ScInSnF6 (No. 143)
functional: vdW-DF-C09
remark: without LO-TO splitting
highest optical phonon frequency at Γ: 484 cm^-1

BaCu4P2 (No. 166)
functional: PET-MAD-S 1.6 (machine-learned potential)
remark: without LO-TO splitting
highest optical phonon frequency at Γ: 272 cm^-1

Y3As2Bi (No. 164)
functional: PBEsol
remark: without LO-TO splitting
highest optical phonon frequency at Γ: 200 cm^-1

Co2Ni2InSb (No. 187)
functional: PBEsol
remark: not the ground state; without LO-TO splitting
highest optical phonon frequency at Γ: 261 cm^-1

HfRuPdGa (No. 119)
functional: PBEsol
remark: without LO-TO splitting
highest optical phonon frequency at Γ: 196 cm^-1

LaGa2Si2 (No. 164)
functional: PET-OMAD-S (machine-learned potential)
remark: without LO-TO splitting
highest optical phonon frequency at Γ: 302 cm^-1

Al4NP3 (R3m)
functional: MACE-MPA-0+D3(BJ) (machine-learned potential)
remark: without LO-TO splitting
highest optical phonon frequency at Γ: 677 cm^-1

Ca2BiAs (No. 123)
functional: PET-OMat-S (machine-learned potential)
remark: without LO-TO splitting
highest optical phonon frequency at Γ: 165 cm^-1